## V_O–S complex near the a-HfO2/a-InGa3Zn2O8 interface, 0.7 Å into the a-InGa3Zn2O8 from interface 1
HISS results
remark: one site in one model; a nearby site is lower; a lower state of another sort isn't counted; a lower structure may be missing; includes a wider rearrangement of the stack; an unsure charge correction; not checked against measurements
reaction energy for defect passivation referenced to orthorhombic S8 (negative for exothermic), Fermi level at gap centre of amorphous InGa3Zn2O8: -5.00 eV
H2S passivation energy with H2 as by-product, negative when exothermic, Fermi level mid-gap in amorphous InGa3Zn2O8: -4.50 eV